| Compound | Symmetry | Case | Method | Result |
|---|---|---|---|---|
| NaAg3Sc4S8 | R-3m | temperature: 300 | self-consistent phonons (a learned potential corrected by r2SCAN, on DFT's structure as the potential relaxed it when warm) | lowest static phonon frequency in the supercell at room temperature (SCPH, r2SCAN-corrected potential) 26 cm⁻¹; static frequency of the softest cell-doubling mode at room temperature (SCPH, r2SCAN-corrected potential) 28 cm⁻¹; lowest static optical phonon frequency at Γ (SCPH, r²SCAN-corrected potential, 300 K) 33 cm⁻¹; static frequency of the softest zone-centre optic mode, when that mode is polar, from SCPH at room temperature using an r²SCAN-corrected interatomic potential 33 cm⁻¹; anharmonicity score σ^A with quantum zero-point fluctuations at room temperature from SCPH using an r2SCAN-corrected machine-learned potential 0.32; SCPH phonon free energy at room temperature using a machine-learned potential corrected to r2SCAN -21.5 meV per atom |
| Tl4Ca3O9 | C2/m | temperature: 300 | self-consistent phonons (a learned potential corrected by r2SCAN+rVV10, on DFT's structure as the potential relaxed it when warm) | lowest static phonon frequency in the supercell at room temperature (SCPH, r2SCAN-corrected potential) 28 cm⁻¹; static frequency of the softest cell-doubling mode at room temperature (SCPH, r2SCAN-corrected potential) 44 cm⁻¹; lowest static optical phonon frequency at Γ (SCPH, r²SCAN-corrected potential, 300 K) 28 cm⁻¹; static frequency of the softest zone-centre optic mode, when that mode is polar, from SCPH at room temperature using an r²SCAN-corrected interatomic potential 28 cm⁻¹; anharmonicity score σ^A at room temperature from SCPH using an r2SCAN+rVV10-corrected MLIP 0.26; volume at room temperature from SCPH with an r2SCAN-corrected machine-learned potential 13.96 A^3/atom |